Calculations on Sn substituting for Ga in Pt2Ga2Al in P-3m1 (1 in 18) with HSE06 yield a ΔE_sub of 0.7 eV.

Calculations on nickel diantimonide in Pa-3 with SevenNet-0 (machine-learned potential) yield a lowest optical phonon frequency at Γ (imaginary shown as negative) of 47.52 1/cm.

Calculations on the point defect Zn_{As} in Sr5BiAs2 in Fmmm (1 out of 8) with r²SCAN yield an average DOS within approximately ±0.4 eV of the Fermi level of 0.379 states/eV per atom.

Calculations on H2Cd2O3 in P-3m1 with LDA yield a calculated bandgap energy of 0.6 eV.